compound; case; theory; remark; avg. phonon-defect scattering rate (ΔM only, f = 2 THz) [ns⁻¹]; avg. phonon-defect scattering rate (ΔM only, f = 3 THz) [ns⁻¹]; avg. phonon-defect scattering rate (ΔM only, f = 4 THz) [ns⁻¹]; avg. phonon-defect scattering rate (ΔM only, f = 6 THz) [ns⁻¹]; avg. phonon-defect scattering rate (ΔM only, f = 8 THz) [ns⁻¹]; avg. phonon-defect scattering rate (ΔM only, f = 12 THz) [ns⁻¹]
4H-silicon carbide; B_C defect, 4H polytype, quasi-cubic (k) C site, charge -1, no free-carrier scattering, 1e20 defects/cm³; PBEsol (partly with r²SCAN force constants) + T-matrix and Boltzmann transport; "the same calculation in r2SCAN missed its lab check on dopants that give free carriers; the change in the bonds probably reaches beyond the atoms calculated"; 0.00015; 0.00075; 0.0024; 0.014; 0.061; 0.073